First-principles data

Task: estimate the r²SCAN result for monoclinic Hf3Co4As4 (space group Pm, monoclinic).
Answer: As 4p electron count per atom (filled states) 3.8 and centroid of the occupied As 4p PDOS (E_F = 0) -4.59 eV

Q: What does r²SCAN+U give for trigonal SrCoRuO6 (space group P312, trigonal)?
A: The Pugh's ductility index (B/G) is 2.41, the longitudinal wave speed c_L is 5.80 km s⁻¹, the shear sound velocity is 3.00 km s⁻¹, the v_m is 3.36 km s⁻¹, the characteristic Debye temperature Θ is 427 K and the minimal lattice thermal conductivity (k_min) is 1.2 W m⁻¹ K⁻¹.

Task: estimate the r²SCAN result for tetragonal ScRuIn5 (space group P4/mmm, tetragonal).
Answer: magnitude of the Ru quadrupole coupling constant 22.0 MHz and highest zero-field quadrupole resonance frequency of the Ru nuclei 6.60 MHz

Task: estimate the r²SCAN result for monoclinic Sr2Rh2Al3 (space group C2/m, monoclinic).
Answer: second-order elastic constant C44 67.1 GPa, second-order elastic constant C55 35.2 GPa, second-order elastic constant C66 30.3 GPa, second-order elastic constant C15 -10.2 GPa, second-order elastic constant C25 8.8 GPa and second-order elastic constant C35 21.5 GPa